DFT results

crystal & case & method & remark & mean d(B-B) [Å] & average B-N distance [Å] & average B-W distance [Å] & average N-W distance [Å] & mean d(W-W) [Å] \\
\hline
amorphous form of W$_{64}$B$_{20}$N$_{16}$ & nspin = 1, connectivity from covalent radii with 0.45 Å tolerance on their sum & r2SCAN & a learned potential made the glass & 1.80 & 1.49 & 2.38 & 2.10 & 2.98 \\